Simulation summary

Q: What does r2SCAN+D3(BJ) give for an atomically thin sheet of monoclinic AuPS2 in Pm, No. 6 (1 ML)?
A: The cleavage energy is 0.4 J/m².

Q: What does DFT (r2SCAN) give for Tl substituting for In (Tl_In) in chalcopyrite CuInS2 (Tl doping level: 10%)?
A: The a-axis lattice constant is 5.532 Å, the c-axis length is 11.15 Å, the ⟨d⟩ from the doped site to its 4 NNs is 2.583 Å and the change in average atomic volume is 0.531 %.

Task: estimate the DFT-PBEsol result for the (110) facet of orthorhombic B2NP in Pmc2_1, No. 26 (film thickness 7.5 Å).
Answer: ionization potential 5.2 eV

Task: estimate the MS-B86bl result for the (001) facet of monoclinic MnCO3 in P2/c, No. 13 (film thickness 11.6 Å) (remark: not the ground state).
Answer: ionization potential 5.4 eV